Computed values

Formula; Space group; System; Functional; Remark; Result
(100) silicon with a 2×1 dimer reconstruction and every dimer atom singly Br-terminated; -; etch step (*Si)2(*SiBr)SiBr + HF(g) → (*Si)2(*SiBr)SiF + HBr(g) (HF replacing Br), 1.18 nm² slab model; RPBE//r²SCAN+rVV10; not checked against measurements; "initial-state adsorption energy E_ad (negative for binding) 0.34 eV; energy of reaction for infinitely separated reactants and products -0.39 eV; ΔE (separated reactants → adsorbed products) -0.40 eV; desorption energy E_des of the volatile product 0.02 eV"
the reaction SiFCH3* → CH3* + SiF* on Si-terminated tetragonal MoSi2(112); -; -; rev-vdW-DF2; "not checked against measurements; the surface itself rearranges"; surface reaction energy ΔE, each adsorbate in its own cell -0.08 eV
dissociation of IrF⁺ into Ir and F⁺ in the gas phase; -; -; ωB97M-V//ωB97X-D3(BJ); "not checked against measurements; includes a large, rough spin-orbit shift"; energy change on dissociation at 0 K 12.26 eV
first transition state in the aqueous cleavage of the Sn-O bond of Sn(OH)3-OSi(OH)3 (a cluster model of a silicate of Sn) by HF2⁻; -; "3 further explicit waters, etchant at 1 mol/L, a path on which the metal first binds the new group; at this point: Sn-F forms"; ωB97M-V/SMD//B3LYP-D4; -; "Wiberg bond order between the central Sn and the leaving O 0.61; q_IAO(central Sn) 1.99 e; IAO atomic charge on the departing O atom -1.03 e; Wiberg bond index of the forming Sn–F bond 0.06"
clean Si0.25Ge0.75(001)-2×1; -; "band of the Si-Si stretch of SiH2 bonded to two Si (mixed with the Si-Si stretch of SiH3 bonded to Si; motion of the slab's own bonds; one mode per cell) at the reacting site after the step Si2H6(g) → Si2H5* + H* (at the two atoms of one dimer (bare Si and bare Si)), A_cell = 2.5 nm²"; rev-vdW-DF2; the product may have lower forms; d_avg of the bonds involved in the stretching mode 2.347 Å
Cu; Fm-3m; Co migration by the vacancy mechanism, path: the lowest for long-range travel, on Cu's site, paired with a vacancy of Cu; PBEsol; -; diffusion energy barrier 1.11 eV
amorphous Ga-Zn-O with Ga:Zn = 1:1; -; "O atom (neighbours Ga at 1.85 Å (which has 4 O), Zn at 2.01 Å (5 O), Zn at 2.04 Å (4 O), Zn at 2.07 Å (4 O); 2.53 Å from the defect) at interstitial H (charge 0; as H on metal; nearest metals Zn at 1.7 Å, Zn at 1.8 Å, Ga at 3.2 Å, Ga at 3.3 Å and Ga at 3.3 Å)"; r²SCAN; "a learned potential made the glass; the structure isn't a minimum in HSE06; this form is never the stable one in HSE06"; "atomic s spin population ρ_s in the PAW sphere 0.004 electrons; on-site p spin magnetisation within the PAW radius 0.107 electrons"
SiH adsorbed on the Rh(211) surface precovered with 20.6 × 10^14 Si atoms/cm²; -; lateral cell area: 1.07 nm²; rev-vdW-DF2; "the surface itself rearranges; the layer rearranges into a lower form than its reference; the layer has a lower arrangement that the search missed"; "net Bader charge of the adsorbate -0.01 e; work function change upon adsorption, ΔΦ -0.10 eV; ω_max of the adsorbate (harmonic) 2100 cm^-1"
pair of neutral Mg and Hg atoms in vacuum; -; lowest electronic state found, classical scattering, repulsive part of the potential, vs. center-of-mass energy; scalar-relativistic ωB97M-V; not checked against measurements; "transport cross section at 100 eV 4.06 Å²; transport cross section at 300 eV 2.45 Å²; transport cross section at 1000 eV 1.25 Å²; transport cross section at 3000 eV 0.623 Å²"
pair of neutral F and Os atoms in vacuum; -; lowest electronic state found, classical scattering, repulsive part of the potential, vs. center-of-mass energy; scalar-relativistic PBE0; not checked against measurements; "transport cross section at 100 eV 2.94 Å²; transport cross section at 300 eV 1.84 Å²; transport cross section at 1000 eV 0.989 Å²; transport cross section at 3000 eV 0.490 Å²"
2 QL α-In2Se3 film (octahedral sides out, tetrahedral sides in) sheared from AcBbA BcCaB to AcBbA CaAbC stacking order; -; out-of-plane pressure of 0.5 GPa, stacking labeled bottom to top, anions in uppercase; optB86b-vdW; not checked against measurements; "C11 (2D, monolayer) 67.0 N/m; C12 (2D, monolayer) 26.5 N/m"
the reaction Zr(cyclo[CCHCHCHCH])* → Zr* + cyclo[CCHCHCHCH]* on Si-terminated ZrSi2(021) (axes c < a < b); -; -; RPBE//rev-vdW-DF2; this method puts whole depositions too far uphill; surface reaction energy ΔE, each adsorbate in its own cell 1.01 eV
amorphous oxide with a metal composition of In:Ga:Zn = 5:1:3; -; "In atom (bonded to 5 O and 1 H; to 6 O without the defect; 2.05 Å from the defect) at an O vacancy holding one H (charge +1; as H on metal; the missing O was bonded to 3 In and 1 Zn; nearest metals In at 2.0 Å, In at 2.4 Å, In at 2.5 Å, Zn at 2.9 Å and In at 3.4 Å)"; r²SCAN; "not checked against measurements; a learned potential made the glass; the structure isn't a minimum in HSE06; without the cell's charged background, about 0.2 eV higher per unit of positive charge; with the core hole its sign may differ"; "In 1s BE shift (initial state only) vs. mean In BE of the defect-free film 0.30 eV; initial-state chemical shift of the In 1s XPS binding energy from the same atom's defect-free value 0.04 eV"
dissociation of adsorbed CH2NH2 into adsorbed CHNH2 and H on the Al/Sc-terminated Al3Sc(111) surface; -; -; RPBE//rev-vdW-DF2; -; energy barrier for the surface reaction from the adsorbed initial state 1.23 eV
Mo(110) (clean surface); -; "MoO2Cl2 adsorbed on a full inhibitor layer of (diethylamino)trimethylsilane (bound by SiMe3(NEt2) → C4H10N* + SiC3H9*; 1.3 per nm²), less one molecule per cell,, slab cell with a surface area of 1.54 nm²"; transition-state theory on rev-vdW-DF2//r²SCAN+rVV10; "not checked against measurements; with estimated vibrations"; "k_B T² d ln k_des/dT for molecular desorption at 400 °C 4.22 eV; decadic logarithm of the molecular desorption rate constant in s⁻¹ at 250 °C -22.6; decadic logarithm of the molecular desorption rate constant in s⁻¹ at 400 °C -13.4; decadic logarithm of the molecular desorption rate constant in s⁻¹ at 550 °C -7.7"
initially bare MgO(100), after adsorbing 2.8 HCl per nm²; -; 1.41 nm² cell; r²SCAN+rVV10; a rebuilt layer, which a real surface needn't reach; "avg. Bader partial charge prior to modification, surface Mg binding 1 added Cl 1.74 e; average Bader charge on surface Mg atoms with 1 added Cl, after surface modification 1.75 e; mean Mg–O back-bond length before modification, for back bonds that stay intact, surface Mg bonded to 1 of the added Cl 2.095 Å; mean bond distance from surface Mg carrying 1 added Cl to its back-bonded O neighbors, intact bonds, after modification 2.143 Å"